clean α-Al$_{2}$O$_{3}$(0001), surface Al atom (bonded to 6 O; 0.6 Å below the adsorbate-free surface's top heavy atom) beside intact adsorbed AlEt3, surface coverage 0.73 nm⁻²
functional: PBEsol ΔSCF on r2SCAN+rVV10 geometries
remark: its lab check passed, but had no case like this; its calibration, in a metal, may not carry over; at best metastable, as a reacted form is lower
Al 2p3/2 binding energy (referenced to the vacuum level of the adsorbate-free surface, calibrated to one measured line): 78.50 eV